As measured, BaF2 (Fm-3m) has a band gap of 10.59 eV. When Ni2In-type barium fluoride is calculated with HLE16, the calculated band gap is 7.39 eV.

We ran mBEEF on TiAu4 (space group I4/m, No. 87) ((110)-plane biaxial strain: +2.4%) (remark: doubtful: the average over energy may be far from the value at the Fermi level itself, and can even change the other way) and found that its density of states within about 0.2 eV of the Fermi level is 0.584 states/eV per atom.

We ran PBEsol on anti-ThCr2Si2-type La2BiO2 ((001)-plane biaxial strain: -0.8%) (remark: without LO-TO splitting) and found that its highest zone-center phonon frequency is 444 cm-1.

We ran PBEsol on IrCuZnGa (space group I-4m2, No. 119) (remark: without LO-TO splitting) and found that its highest zone-center phonon frequency is 214 cm-1.